- amorphous MoO3 with 4.1 OH per nm² (a model of molybdenum's native oxide), carrying the product of MoOCl4 → MoOCl3* + Cl*, reaction MoOCl3* + H2 → MoHOCl2* + HCl, slab cell with a surface area of 1.46 nm²: r2SCAN+rVV10 (remark: one patch of a glass that a learned potential made; the precursor's own reaction is doubtful) H-Cl distance at the transition state (a bond that the reaction forms) 1.63 Å, Mo-H distance at the transition state (a bond that the reaction forms) 1.81 Å, H-H distance at the transition state (a bond that the reaction breaks) 0.94 Å, Mo-Cl distance at the transition state (a bond that the reaction breaks) 2.59 Å, lower bound on the transition state's imaginary frequency 81 cm-1, zero-point correction to the transition-state energy (relative to the separated reactants) 0.11 eV
- disordered RuO2 layer on Ru(0001), with 3.8 OH per nm² (a model of ruthenium's native oxide), carrying the product of O-H* + MoOCl4 → O-MoOCl3* + HCl, reaction MoOCl3* + H2 → MoHOCl2* + HCl, slab cell with a surface area of 1.57 nm²: r2SCAN+rVV10 (remark: one patch of a glass that a learned potential made) H-Cl distance at the transition state (a bond that the reaction forms) 1.43 Å, Mo-H distance at the transition state (a bond that the reaction forms) 1.82 Å, H-H distance at the transition state (a bond that the reaction breaks) 1.15 Å, Mo-Cl distance at the transition state (a bond that the reaction breaks) 2.85 Å, lower bound on the transition state's imaginary frequency 211 cm-1, zero-point correction to the transition-state energy (relative to the separated reactants) 0.09 eV